DFT results

trigonal Ni3Ga2Zn (P-3m1)
functional: SevenNet-0 (machine-learned potential)
atomic volume: 12.3 Å^3/atom

monoclinic Ga2AsN (Cm)
functional: PET-OMAD-S (machine-learned potential)
atomic volume: 16.1 Å^3/atom

HgCdC4N4S4 (I-4), -1.5% uniaxial strain along [100]
functional: DFT-LDA
atomic volume: 17.9 Å^3/atom

CuGa2AsS2 (I-4m2)
functional: DFT-LDA
atomic volume: 19.4 Å^3/atom

orthorhombic Ta2VB4 (Immm)
functional: mBEEF
atomic volume: 9.7 Å^3/atom

tetragonal TaV (P4/nmm), 4/4 SL
functional: DFT (PBEsol)
atomic volume: 15.4 Å^3/atom

TaNbAsP (Pmm2), -3% biaxial strain in the (001) plane
functional: HSE06 hybrid DFT
atomic volume: 15.9 Å^3/atom

Ba2CuAu (P63/mmc)
functional: PET-OMAD-S (machine-learned potential)
atomic volume: 36.5 Å^3/atom